HSEsol run on cubic niobium stannide, Au incorporated on the Sn sublattice (Au_Sn), substitution level 1/8 finished: density of states within about 0.4 eV of the Fermi level = 0.873 states/eV per atom
DFT (PBEsol) run on Y3Pd2Zn (P4/mmm), Li substituting for Pd, 1 in 8 finished: density of states within about 0.4 eV of the Fermi level = 0.703 states/eV per atom
rev-vdW-DF2 run on TiPt4S3Se7 (No. 8) finished: density of states within about 0.4 eV of the Fermi level = 0.225 states/eV per atom
optB88-vdW run on Ti2Pt9In (No. 123) finished: density of states within about 0.4 eV of the Fermi level = 0.431 states/eV per atom
DFT (PBEsol) run on MoNiAu2 (No. 99), Cu incorporated on the Au sublattice (Cu_Au) (next to 8 Au and 4 Mo), substitution level 1/16 (remark: doubtful: the cells may differ in a second way, such as a distortion that only some of them made, so their differences needn't come from the stated change) finished: density of states within about 0.4 eV of the Fermi level = 0.665 states/eV per atom
SCAN+rVV10 run on La2Y4Sn3O2 (No. 139) (remark: doubtful: the average over energy may be far from the value at the Fermi level itself, and can even change the other way) finished: density of states within about 0.4 eV of the Fermi level = 0.518 states/eV per atom
r2SCAN meta-GGA run on Sc4BiTe3 (No. 139), Pb incorporated on the Bi sublattice (Pb_Bi), substitution level 1/4 finished: density of states within about 0.4 eV of the Fermi level = 0.673 states/eV per atom
optPBE-vdW run on Ba4Sr4Ca5 (No. 2), neutral Ca-on-Ba antisite (Ca_Ba), 26-atom simulation cell finished: density of states within about 0.4 eV of the Fermi level = 1.537 states/eV per atom
r2SCAN meta-GGA run on FeCo3 (No. 166), neutral vacant Co site (Va_Co) (next to 9 Co and 3 Fe), 36-atom simulation cell finished: density of states within about 0.4 eV of the Fermi level = 0.766 states/eV per atom, spin polarisation near the Fermi level = -64.62 %, net spin moment of the cell = 72.67 μB, largest spin moment on one atom = 2.889 μB
HSE06 hybrid DFT run on Ni9Si2Sb (No. 123), Co incorporated on the Ni sublattice (Co_Ni) (site 2 of 4), x_Co = 5.56% finished: density of states within about 0.4 eV of the Fermi level = 0.346 states/eV per atom
mBEEF run on Ti2Cr2AlC3 MAX phase, Mn incorporated on the Cr sublattice (Mn_Cr), x_Mn = 25% finished: density of states within about 0.4 eV of the Fermi level = 0.318 states/eV per atom, spin polarisation near the Fermi level = 15.32 %, net spin moment of the cell = 8.181 μB, largest spin moment on one atom = 2.330 μB
BEEF-vdW run on AlIn2N2Sb (No. 8) finished: density of states within about 0.4 eV of the Fermi level = 0.171 states/eV per atom
mBEEF run on Ru2Al3 (I4/mmm), Cu substituting for Al (next to 6 Al and 8 Ru), 1 in 15 finished: density of states within about 0.4 eV of the Fermi level = 0.320 states/eV per atom
DFT (PBEsol) run on AuCu5Sn3Bi3 (P3m1), Ni substituting for Cu (site 1 of 5), 1 in 15 finished: density of states within about 0.4 eV of the Fermi level = 0.400 states/eV per atom
HSE06 hybrid DFT run on HfZr5N6 (No. 187), Sc incorporated on the Zr sublattice (Sc_Zr) (site 1 of 3), substitution level 1/20 finished: density of states within about 0.4 eV of the Fermi level = 0.201 states/eV per atom
N12 run on Mg6In2Ga (No. 189), Zn incorporated on the In sublattice (Zn_In), substitution level 1/6 (remark: doubtful) finished: density of states within about 0.4 eV of the Fermi level = 0.313 states/eV per atom